DFT results

Crystal; Space group; System; Theory; Result
monoclinic ZrPtS4; P2/m; -; r2SCAN+D3(BJ)-ATM; volume per atom 20.9 Å³ per atom
corundum-type In2O3; R-3c; +1.5% uniaxial strain along [11-20]; DFT (PBEsol); mean ε_trans -0.532 %